{"formula": "Cu3Al", "sg": "P63/mmc, #194", "case": "v_{Cu}^{0}, aluminum-rich, 24 atoms/cell", "xc": "DFT-LDA", "remark": "doubtful: it includes the strain energy of another functional's geometry", "formation energy [eV]": 1.18}
{"formula": "W3Al8", "sg": "C2/m, #12", "xc": "HSE", "remark": "doubtful: it includes the strain energy of another functional's geometry", "formation energy [eV/atom]": -0.21}
{"formula": "MgC2", "sg": "P42/mnm, #136", "case": "Pb_{Mg}, on 1 of 16 sublattice sites", "xc": "HSE", "theoretical widest gap near the Fermi level [eV]": 2.208, "theoretical gap between filled and empty levels [eV]": 2.208}
{"formula": "HfCo6Ga5", "sg": "Cmmm", "xc": "PET-OMat-S (machine-learned potential)", "bulk modulus [GPa]": 165}
{"formula": "Cs2In2As2O", "sg": "C2/m", "xc": "GGA-PBEsol", "lowest optical phonon at the zone centre (negative if imaginary) [cm⁻¹]": 46.96}
{"formula": "Fe5Co2", "sg": "R-3m, #166", "xc": "vdW-DF2", "theoretical band gap [eV]": 0.00}
{"formula": "MnFeCoNi", "sg": "I-4m2, #119", "xc": "HSE", "density of states within about 0.2 eV of the Fermi level [states/eV per atom]": 0.414, "spin polarisation near the Fermi level [%]": -50.00, "largest spin moment on one atom [μB]": 3.663}
{"formula": "LaRhGe", "sg": "I41md, #109", "case": "(110) slab, 7.6 Å thick film", "xc": "GGA-PBEsol", "theoretical band gap [eV]": 0.00}
{"formula": "AgAl4", "sg": "I4/mmm, #139", "case": "(101) slab, 11.4 Å thick film", "xc": "GGA-PBEsol", "surface energy [J/m2]": 1.10}
{"formula": "SrRu2GeP", "sg": "I4mm, #107", "xc": "r2SCAN+D3(BJ)-ATM", "density of states within about 0.4 eV of the Fermi level [states/eV per atom]": 0.433}
{"formula": "ZnAl4As4Se", "sg": "R3m", "xc": "MACE-MPA-0+D3(BJ) (machine-learned potential)", "volume [Å³/atom]": 22.7}
{"formula": "Ca2MgO3", "sg": "Immm", "xc": "GGA-PBEsol", "formation energy [eV/atom]": -2.87}